DFT results

formula, system, method, remark, gallium 2p3/2 ionisation energy referred to the adsorbate-free surface's vacuum level after calibration against a single measured line [eV]
a-InGaZnO4 (6.9 OH/nm²), "surface Ga atom (bonded to 4 O, and to O of the adsorbate; 1.1 Å below the adsorbate-free surface's top heavy atom) beside the adsorbed product of the step O-WF5* + H2O → O-WF4(OH)* + HF (earlier: WF6 binds at O-H and loses F as HF), coverage 0.86 per nm²", PBEsol ΔSCF on r²SCAN+rVV10 geometries, "its lab check passed, but had no case like this; one small patch, and a learned potential made the glass; the surface is metastable, as it has a lower form; its calibration, in a metal, may not carry over; the product may have lower forms", 1122.09